Computed values

intermetallic MgPd3Cu2, (10-10)-oriented film, t_film ≈ 7 Å, surface ∥ parent {211}_cubic, outermost Cu → Au by mBEEF => work function φ 5.0 eV
Ta2WTiC4 (space group I-4m2), (100) surface, 6.6 Å film by r²SCAN => work function φ 3.6 eV
intermetallic Y3Au2Zn3, (010)-oriented film, with a thickness of about 10 Å, orientation given in the ordered crystal's own axes by GGA-PBEsol => work function φ 3.2 eV
Ir4CuAl5 (space group P4/mmm), (110) surface, 4.2 Å film by SOGGA => work function φ 5.0 eV
TaSnSe2 (tantalum tin selenide) (space group P-6m2, no. 187), (11-20) face, film 5.1 angstroms in thickness by r²SCAN => work function φ 4.7 eV
intermetallic Fe5Ir (space group Cmmm, no. 65), (100) face, film 8.1 angstroms in thickness by GGA-PBEsol => work function φ 5.0 eV
YScSe2 (yttrium scandium selenide) (space group P-3m1, no. 164), (11-20) face, film 9.5 angstroms in thickness by GGA-PBEsol => work function φ 2.9 eV
BaHfAs2 (barium hafnium arsenide) (space group P63/mmc, no. 194), (11-20) face, film 6.0 angstroms in thickness by GGA-PBEsol => work function φ 3.3 eV
BaPt2As2 (space group I4/mmm), (100) surface, 8.9 Å film by GGA-PBEsol => work function φ 4.0 eV
V2Se3 (vanadium selenide) (space group Cm, no. 8), (010) face, film 10.3 angstroms in thickness by GGA-PBEsol => work function φ 4.8 eV
intermetallic La2PdAl6, (10-10)-oriented film, thickness ≈ 10 Å, indices referred to the ordered cell, In substituted for the outermost Al by MS0 => work function φ 3.3 eV
MgTi2C (space group R3m), (11-20) surface, 7.7 Å film by GGA-PBEsol => work function φ 3.4 eV
CaLaNi4Ge2 (calcium lanthanum nickel germanide) (space group P-6m2, no. 187), (11-20) face, film 6.1 angstroms in thickness by HSEsol => work function φ 3.5 eV
SrIr4Ga2Ge4, (001) film, about 9 Å thick (on the ordered crystal's own axes), with Si for the outermost Ge by HSE06 => work function φ 4.7 eV
RhAu3Cu4 (space group C2/m), (100) surface, 4.0 Å film by GGA-PBEsol => work function φ 5.2 eV
V2Cr2GaSe8 (vanadium chromium gallium selenide) (space group Imm2, no. 44), (110) face, film 15.1 angstroms in thickness by GGA-PBEsol => work function φ 5.0 eV
intermetallic Zr2Ni4ZnAl (space group P-3m1, no. 164), (10-10) face, film 7.0 angstroms in thickness by GGA-PBEsol => work function φ 3.9 eV
intermetallic Ba2MgAu, (110)-oriented film, thickness ≈ 8 Å, indices referred to the ordered cell, Ag substituted for the outermost Au by LDA => work function φ 2.7 eV
intermetallic W2Co3Ni3 (space group R32, no. 155), (10-10) face, film 5.8 angstroms in thickness by r²SCAN => work function φ 4.5 eV
Ta2WN3 (tantalum tungsten nitride) (space group P-6m2, no. 187), (11-20) face, film 8.7 angstroms in thickness by r²SCAN => work function φ 4.7 eV
intermetallic Ca2Mg4Zn, (0001)-oriented film, thickness ≈ 15 Å, indices referred to the ordered cell, Li substituted for the outermost Mg by GGA-PBEsol => work function φ 3.4 eV
PtAgO2 (platinum silver oxide) (space group C2/m, no. 12), (110) face, film 8.8 angstroms in thickness by GGA-PBEsol => work function φ 5.6 eV
Ba3Mg2 (space group P4/mmm), (101) surface, 16.8 Å film by HSE06 => work function φ 2.7 eV
YAuAgIn (space group F-43m), (110) surface, 7.3 Å film by TM => work function φ 3.9 eV
intermetallic Ti4Ag3 (space group I4/mmm, no. 139), (110) face, film 6.1 angstroms in thickness by r²SCAN => work function φ 3.9 eV
MoGe2 (molybdenum germanide) (space group P6222, no. 180), (0001) face, film 9.0 angstroms in thickness by TM => work function φ 4.3 eV
intermetallic TiRh3 (space group Pm-3m, no. 221), (111) face, film 6.6 angstroms in thickness by r2SCAN+SOC => work function φ 4.9 eV
intermetallic ZrGa2Al3 (space group C2/c, no. 15), (001) face, film 7.8 angstroms in thickness by GGA-PBEsol => work function φ 4.2 eV
TiNb4Ge3 (titanium niobium germanide) (space group I4/mcm, no. 140), (101) face, film 6.7 angstroms in thickness by r²SCAN => work function φ 3.9 eV
intermetallic La2YSc (space group R3m, no. 160), (11-20) face, film 3.5 angstroms in thickness by HSE06 => work function φ 2.7 eV
intermetallic LaRuZn (space group P-62m, no. 189), (10-10) face, film 6.0 angstroms in thickness by r2SCAN+rVV10+SOC => work function φ 2.9 eV
intermetallic Zr2Ag3 (space group I4/mmm, no. 139), (110) face, film 4.7 angstroms in thickness by HSE03 => work function φ 3.9 eV